Calculated properties

| formula | space group | functional | magnetic moment [μ_B/atom] |
|---|---|---|---|
| Ti<sub>2</sub>FeCo | No. 123 | PBEsol | 0.2 |